With r2SCAN, we obtain for Sc on Mg's site next to a vacancy of O in MgO [Fm-3m] (in its lowest form at each charge) (remark: the supercell may bias an open shell's anisotropy; not checked against measurements) a lowest (most negative or least positive) strain derivative of the formation energy among defect orientations, (001) biaxial tension, q = 0 of -137 meV/%, a max. slope of formation energy vs. (001) biaxial tensile strain across orientational variants of the defect, charge 0 of -69 meV/%, a dE_f/dε for uniaxial stress ∥ [110] (ε > 0 in tension, q = 0, min. over orientations) of -65 meV/% and a maximum ∂E_form/∂ε over orientations, uniaxial tension along [110] with lateral relaxation, charge state 0 of -33 meV/%. With r2SCAN, we obtain for the complex formed by Nb at the Hf position and H in an interstitial position (Nb_Hf–H_i) in baddeleyite-type HfO2 (minimum-energy configuration at every charge state) (remark: the supercell may bias an open shell's anisotropy; not checked against measurements) a gradient of formation energy against tensile biaxial strain, (001) plane, charge +1, p-type limit (E_F at VBM) of -10 meV/% and a first derivative of the defect formation energy with respect to tensile strain, [100] uniaxial stress, q = +1, Fermi level pinned at the top of the valence band of 22 meV/%. Calculations on the complex formed by Al at the Si position and an O antisite on the N site (Al_Si–O_N) in Si2N2O [Cmc2_1, orthorhombic] (minimum-energy configuration at every charge state) with DD-r²SCAN (remark: the supercell may bias an open shell's anisotropy; not checked against measurements) yield a gradient of formation energy against tensile biaxial strain, (001) plane, charge +1, p-type limit (E_F at VBM) of -11 meV/% and a first derivative of the defect formation energy with respect to tensile strain, [100] uniaxial stress, q = +1, Fermi level pinned at the top of the valence band of -18 meV/%.